{"formula": "LuTi2O5Cl", "sg": "Cm, #8", "xc": "HSE06", "computed direct gap E_g^dir [eV]": 4.64}
{"formula": "Rb3CuSi4", "sg": "Ama2, #40", "xc": "r2SCAN", "computed direct gap E_g^dir [eV]": 1.60}
{"formula": "TlBa2PaO6", "sg": "C2/m, #12", "xc": "HSE06", "computed direct gap E_g^dir [eV]": 4.12}
{"formula": "RbZn4P3", "sg": "P4/mmm, #123", "xc": "HSE06", "computed direct gap E_g^dir [eV]": 0.95, "theoretical density [g/cc]": 4.33, "decomposition energy (negative if stable) [meV per atom]": -18}
{"formula": "Li3SnSb3Te7", "sg": "R3, #146", "xc": "HSE06", "computed direct gap E_g^dir [eV]": 0.85}
{"formula": "chalcopyrite-type ZnSiP2", "xc": "HSE06", "computed direct gap E_g^dir [eV]": 1.98, "experiment": "smallest direct gap = 2.98 eV (chalcopyrite, A transition, pseudodirect material)"}
{"formula": "IBr2Cl", "sg": "P21/m", "xc": "HSE06", "computed direct gap E_g^dir [eV]": 2.43}
{"formula": "CsLu(CO3)2", "sg": "I-4m2, #119", "xc": "HSE06", "computed direct gap E_g^dir [eV]": 7.02, "theoretical density [g/cc]": 4.15, "decomposition energy (negative if stable) [meV per atom]": 10}